Q: What does binary-encounter-Bethe (BEB) theory on Hartree-Fock orbitals with an ωB97M-V threshold give for gaseous BiF5 (name: bismuth pentafluoride) (remark: not checked against measurements)?
A: The electron-impact total ionization cross section (TICS) at 500 eV is 4.71 Å² and the electron-impact total ionization cross section (TICS) at 1000 eV is 3.02 Å².